Calculated properties

Calculations on RuIr2 (Cmcm) (in the unit cell of RuCu2) with r2SCAN+SOC yield a density of electronic states g(E) within roughly 0.4 eV on either side of the Fermi level of 0.833 states/eV per atom.
Calculations on Hf2ZrGa3Al6 (Fmmm) (2 GPa) with LAK yield a density of electronic states g(E) within roughly 0.4 eV on either side of the Fermi level of 0.276 states/eV per atom.
With DFT-HSE06, we obtain for Mg6TlGaN (F-43m) a density of electronic states g(E) within roughly 0.4 eV on either side of the Fermi level of 0.349 states/eV per atom, a maximum zone-centre phonon frequency ω_max of the modelled cell of 457.4 cm-1 and a mixing enthalpy with respect to Fm-3m Mg6Tl2N and Fm-3m Mg6Ga2N of 5.488 meV atom⁻¹.
Calculations on TiGe (Cmcm) with WC yield a density of electronic states g(E) within roughly 0.4 eV on either side of the Fermi level of 0.605 states/eV per atom.